Simulation summary

* AlK2F6, slab cut parallel to the (10-10) plane, approximately 10 Å thick, indexed in the ordered unit cell, with Rb on the outermost K sites: PBEsol vacuum work function 6.96 eV
* La3Ba in R-3m: MS-B86bl average DOS within approximately ±0.2 eV of the Fermi level 1.633 states/eV per atom, mean magnitude of the group velocity on the Fermi surface 2.556 10⁵ m/s
* Hf4SbAs2P in P-6m2, lead substituting for antimony (Pb(Sb)), sublattice concentration 1/4: PBEsol (remark: doubtful) ΔE_sub 1.33 eV
* In4SbSe3 in I4/mmm, neutral antimony-on-selenium antisite (Sb(Se)) (site 2 of 2), simulation box of 32 atoms: WC average DOS within approximately ±0.4 eV of the Fermi level 0.315 states/eV per atom
* V2Ni3 in Cmcm: HSE06 (remark: doubtful: it includes the strain energy of another functional's geometry) formation energy from the elements -0.18 eV per atom
* Ca8AuBi5 in I-4, neutral Bi-on-Ca antisite (site 2 of 2), 28-atom cell, from the pure elements: r2SCAN (remark: doubtful: it includes the strain energy of another functional's geometry) ΔEf 2.35 eV
* Ti2MoAl in P4/mmm, (110) surface, 13.7 Å film: r2SCAN vacuum work function 4.58 eV
* Ti5TaO12 in C2/m, neutral vacant titanium site (Va(Ti)) (site 1 of 3), vs. pure elements, 36 atoms/cell: r2SCAN ΔEf 10.57 eV